Calculated properties

ordered Ga0.4Al0.6As0.2Sb0.8 [Cm]; r2SCAN+D3(BJ)-ATM; hole effective mass (harmonic mean over directions) 0.162 m₀
Mn2AgSnSe4 [I-42m], neutral vacant tin site, 32-site supercell, all Δμ = 0 relative to the elemental phases; PET-OMat-S (machine-learned potential); defect formation energy 1.16 eV